First-principles data

formula	space group	case	functional	remark	result
Cu	Fm-3m	Co_Cu-O_i pair, 108-site supercell, pair separation 3.14 Å, 3 common host neighbors, O coordinated by 6 Cu	PBEsol on rescaled r2SCAN geometries	not checked against measurements	binding energy (positive if they attract) -0.098 eV
Ru	P63/mmc	H-O pair (interstitial H and interstitial O), 96-site supercell, 4.14 Å apart, sharing no host neighbours, H beside 6 Ru, O beside 4 Ru	PBEsol on rescaled r2SCAN geometries	not checked against measurements	binding energy (positive if they attract) -0.004 eV
RuAl	Pm-3m	Si_Al-O_i pair, CsCl-type structure, 108-site supercell	RPBE on rescaled r2SCAN geometries	not checked against measurements	binding energy (of the most stable configuration found, positive if they attract) 0.006 eV
Rh	Fm-3m	C-O pair (interstitial C and interstitial O), 108-site supercell, 2.24 Å apart, sharing 3 host neighbours, C beside 6 Rh, O beside 4 Rh	RPBE on rescaled r2SCAN geometries	not checked against measurements; may not be converged with the cell's size	binding energy (positive if they attract) -1.307 eV